Within r²SCAN, strontium indium iridium oxide (SrInIrO6) (P-31c) is found to have a net moment of 0.2 μB per atom.
Within r2SCAN+rVV10, barium vanadium selenide (BaVSe3) (P2_1/m) is found to have a net moment of 0.2 μB per atom.
Within r²SCAN, Mn2AgAl3 (P4/mmm) is found to have a net moment of 0.0 μB per atom.
InCrF3 (P-1) was studied in r2SCAN+U+rVV10, where its net moment equals 0.0 μB per atom.
Ce2Rh3Bi5 (Cmc21) was studied in r²SCAN, where its net moment equals 0.0 μB per atom.
zirconium iron boride (Zr3Fe20B6) (Fm-3m) was studied in r²SCAN, where its net moment equals 1.6 μB per atom.
Within r2SCAN+U, calcium cobalt tantalum oxide (Ca2CoTaO6) (P2_1/m) is found to have a net moment of 0.0 μB per atom.
La6NiTe2 (P-62m) was studied in r2SCAN+rVV10, where its net moment equals 0.1 μB per atom.
intermetallic Ta3V8Au (P3m1) was studied in r²SCAN, where its net moment equals 0.0 μB per atom.
LuTiO3 perovskite was studied in r2SCAN+U, where its net moment equals 0.2 μB per atom.
intermetallic Ni3Rh8 (C2/m) was studied in r²SCAN, where its net moment equals 0.0 μB per atom.
NaMgSnCl6 (P-31c) was studied in r2SCAN+rVV10, where its net moment equals 0.1 μB per atom.
CeMn(PO4)2 (P-3m1) was studied in r2SCAN+U, where its net moment equals 0.4 μB per atom.
Within r²SCAN, SrCoPdAs2 (I-4m2) is found to have a net moment of 0.0 μB per atom.
scandium iron germanide (ScFe6Ge6) (Cmcm) was studied in r²SCAN, where its net moment equals 0.0 μB per atom.
Within r2SCAN+rVV10, BaSrCu (Pm) is found to have a net moment of 0.0 μB per atom.